First-principles data

Ag₅MgSc₄(1 1 0) slab (P4/mmm, no. 123), d_slab = 9.4 Å; PET-OMat-S (machine-learned potential); surface energy: 0.96 J/m^2
ordered GaTe₀.₅S₀.₅, neutral point defect S_{Te} in a sheet, 32-atom supercell, referenced to the pure elements; SevenNet-0 (machine-learned potential); formation energy E_f: -0.49 eV
Co₂CrIr(0 0 1) slab (Cmcm, no. 63), d_slab = 4.0 Å; hybrid DFT (HSE06) (remark: doubtful); electron work function: 4.68 eV
Y2ScCu3 (P4/mmm), neutral Y vacancy, 24-atom cell; DFT (LDA); density of electronic states g(E) within roughly 0.4 eV on either side of the Fermi level: 0.821 states/eV per atom
As₇Ga₆In (Imm2, no. 44), point defect Ge_{Ga} (site 2 of 3), 1/12 substitution; PET-OMat-S (machine-learned potential); substitutional energy: 0.96 eV
Sc3Pt2Ag3 (P31m), neutral Ag vacancy, 24-atom cell; r²SCAN+SOC; density of electronic states g(E) within roughly 0.4 eV on either side of the Fermi level: 0.590 states/eV per atom
Na (elemental sodium) (Im3̄m, no. 229), point defect Cd_{Na}, 1/32 substitution; hybrid DFT (HSE06); density of electronic states g(E) within roughly 0.4 eV on either side of the Fermi level: 0.439 states/eV per atom
BaPdSb₂ (P2₁/m, no. 11); MGGAC; density of electronic states g(E) within roughly 0.4 eV on either side of the Fermi level: 0.355 states/eV per atom
MoAl5 (C2/c); r²SCAN+D3(BJ); density of electronic states g(E) within roughly 0.4 eV on either side of the Fermi level: 0.248 states/eV per atom
RbNaS (P4/nmm), Zn substituting for Na, 1 in 8; hybrid DFT (HSE06) (remark: doubtful: the moment doesn't fit the electron count, so bands are partly filled on this k-mesh); theoretical maximum bandgap in the neighbourhood of the Fermi energy: 2.635 eV; theoretical energy gap between occupied and unoccupied states: 0.000 eV; net spin magnetic moment per cell: 0.739 Bohr magnetons; largest atomic spin magnetic moment: 0.038 Bohr magnetons
F₆NiPd(112̄0) slab (R3̄, no. 148), d_slab = 7.4 Å; PBEsol+DMFT; largest lasting magnetic moment of any d shell in the paramagnetic regime: 1.922 Bohr magnetons; max. d-shell μ_inst: 1.944 Bohr magnetons
Ti2Ru3Al (P4/mmm); N12; density of electronic states g(E) within roughly 0.2 eV on either side of the Fermi level: 0.401 states/eV per atom
AsNi₅Zn₂(1 0 0) slab (I4/mmm, no. 139), d_slab = 7.2 Å; hybrid DFT (HSE06) (remark: doubtful: it includes the strain energy of another functional's geometry); surface energy: 1.57 J/m^2
BiGaHf₂Ni₂ (Fdd2, no. 43), point defect Se_{Bi}, 1/4 substitution; DFT (r2SCAN); substitutional energy: -0.39 eV
Ta2MoSi2C5 (P3m1), Ga substituting for Si (site 1 of 2), 1 in 8; DFT (r2SCAN); substitutional energy: 0.47 eV
Be₂Hf(112̄0) slab (P6/mmm, no. 191), d_slab = 7.5 Å; DFT (PBEsol); density of electronic states g(E) within roughly 0.2 eV on either side of the Fermi level: 0.992 states/eV per atom
ordered Mg₀.₂Zn₀.₈ (C2/m, no. 12); DFT (LDA) (remark: doubtful); density of electronic states g(E) within roughly 0.4 eV on either side of the Fermi level: 0.300 states/eV per atom
Ge₂STe₂(1 0 0) slab (Cmc2₁, no. 36), d_slab = 7.7 Å; DFT (r2SCAN); theoretical band gap: 0.00 eV
ordered ZnGe₀.₅Si₀.₅N₂ (I4̄, no. 82), point defect In_{Ge}, 1/4 substitution; DFT (r2SCAN); substitutional energy: 2.96 eV
CaPb₂Te₃ (P3̄m1, no. 164); DFT (PBEsol); bulk modulus B: 43 GPa
AgBr (silver monobromide), thin (110)-oriented layer, thickness ≈ 14 Å, Cs substituted for the outermost Ag; HSEsol; electron work function: 7.13 eV
BaAg2VSe2S2 (C2); DFT (PBEsol); density of electronic states g(E) within roughly 0.4 eV on either side of the Fermi level: 0.337 states/eV per atom; degree of spin polarisation around EF: 88.60 %; largest atomic spin magnetic moment: 1.010 Bohr magnetons; mixing energy relative to BaAg₂VS₄ and BaAg₂VSe₄ in the I222 structure: 4.444 meV/atom
HgI₄SnTl₂ (C2/m, no. 12); PET-OMat-S (machine-learned potential); bulk modulus B: 9 GPa
Pd₉TiY₂ (P4/mmm, no. 123); DFT (PBEsol); density of electronic states g(E) within roughly 0.4 eV on either side of the Fermi level: 0.526 states/eV per atom
Al4Si (I4/m), (001) surface, 14.1 Å film; DFT (PBEsol); surface energy: 1.01 J/m^2
C₂N₂NbTi₃ (Cmmm, no. 65), neutral point defect N_{C}, 32-atom supercell; DFT (r2SCAN); mean outward relaxation of the nearest neighbours around the defect: 0.018 angstrom; greatest distance moved by any host atom: 0.025 angstrom
In₆Pd₄Sr (I4̄2m, no. 121), point defect Zn_{Pd}, 1/12 substitution; PET-OMat-S (machine-learned potential); substitutional energy: 1.08 eV
S₃Sc₂Y(112̄0) slab (P3̄m1, no. 164), d_slab = 7.4 Å; SOGGA; density of electronic states g(E) within roughly 0.2 eV on either side of the Fermi level: 0.557 states/eV per atom
AsF₂OSbSr₂Ti₂ (I4mm, no. 107); DFT (PBEsol); formation energy per atom: -2.36 eV per atom
CoFe₄NiPd₂ (P4mm, no. 99); DFT (PBEsol); density of electronic states g(E) within roughly 0.2 eV on either side of the Fermi level: 0.850 states/eV per atom; degree of spin polarisation around EF: -62.91 %; shear modulus (VRH average): 83.53 GPa; isotropic Young's modulus in the Voigt–Reuss–Hill (VRH) scheme: 220.5 GPa; single-crystal elastic constant C11: 325.9 GPa; single-crystal elastic constant C12: 94.50 GPa
AgBa₂(101̄0) slab (P3̄m1, no. 164), d_slab = 8.2 Å; SevenNet-l3i5 (machine-learned potential); surface energy: 0.19 J/m^2
Cs2UO4 (I4/mmm), (100) surface, 10.9 Å film; hybrid DFT (HSE06); VBM depth below vacuum: 4.15 eV